r2SCAN run on Zn2InN [P63/mmc], on the lattice of Mg2InN finished: density of states within about 0.2 eV of the Fermi level = 0.320 states/eV per atom
v2-sregTM run on Heusler ZrPd₂Al, biaxial ε_∥ = +1%, (001) plane finished: density of states within about 0.2 eV of the Fermi level = 0.689 states/eV per atom, mean Fermi velocity = 3.802 10⁵ m/s